Computed values

formula	method	work of separation [J/m²]	shortest distance across [Å]	interface dipole [eV]
BAs (110) on ZnPtF6 (01-12)	r²SCAN+rVV10	0.83	1.36	-2.59
TiO2 (100) (P4_2/mnm) on tetragonal GeO2 (100)	r²SCAN+rVV10	2.74	1.89	-0.97